Simulation summary

* [Cu(H3SiO4)(OH)(H2O)3] (solvent: water), square pyramidal, doublet, ligand bound by 1 O, protonated at O ×3; ligand, in any protonation state: silicate: ωB97M-V/SMD//B3LYP-D4 with no outer waters Wiberg bond order of the Cu–O bond to the ligand 0.26, Wiberg index for the copper–hydroxide bond 0.30, smallest Cu–O(water) Wiberg bond index (WBI) 0.06, maximum Cu–OH₂ Wiberg bond index 0.15
* [Cu(NO3)(H2O)3] (solvent: water), tetrahedral, singlet, ligand bound by 1 O; ligand, in any protonation state: nitrate: ωB97M-V/SMD//B3LYP-D4 with no outer waters Wiberg bond order of the Cu–O bond to the ligand 0.11, smallest Cu–O(water) Wiberg bond index (WBI) 0.10, maximum Cu–OH₂ Wiberg bond index 0.12